Computed values

Q: What does r2SCAN+D3(BJ) give for a sheet of NbWTe4 (Cm) (1 layer)?
A: The E_form is -0.19 eV atom⁻¹.

Task: estimate the DFT-HSE06 result for the (11-20) surface of Ge3SeTe2 (P3m1) (8.2 Å film) (remark: doubtful: it includes the strain energy of another functional's geometry).
Answer: surface energy 0.23 J/m^2

Q: What does DFT-HSE06 give for a V_Rh^{×} center in hexagonal La2RhSi3 (P6/mmm) (24-atom simulation cell, with respect to the elemental phases) (remark: doubtful: it includes the strain energy of another functional's geometry)?
A: The formation energy is 2.60 eV.

Q: What does DFT-r2SCAN give for orthorhombic GaIn2Mg6 (Immm)?
A: The D_calc is 3.814 g/cc, the mean nearest-neighbor separation is 3.030 Å, the lattice parameter along the a axis is 4.359 Å, the unit-cell parameter b is 9.200 Å, the lattice constant c is 9.666 Å and the average bond length from Mg to its 12 closest atoms is 3.126 Å.

Task: estimate the DFT (LDA) result for rhombohedral Al2W5 (R-3m).
Answer: electronic DOS in a window of about ±0.4 eV centered on the Fermi energy 0.732 states/eV per atom

Q: What does DFT-HSE06 give for a neutral Ti-on-Hf antisite in Hf4TiCN4 (I4/m) (30-atom cell)?
A: The electronic DOS in a window of about ±0.4 eV centered on the Fermi energy is 0.279 states/eV per atom.

Task: estimate the DFT-HSE06 result for the rhombohedral Ag2Al5Ni (11-20) surface (R3m) (5.7 Å thick layer) (remark: doubtful: the cells may differ in a second way, such as a distortion that only some of them made, so their differences needn't come from the stated change).
Answer: electron work function 4.36 eV

Task: estimate the DFT-r2SCAN result for orthorhombic MoNbTa2Te8 (Imm2) (remark: doubtful: it includes the strain energy of another functional's geometry).
Answer: E_form -0.39 eV atom⁻¹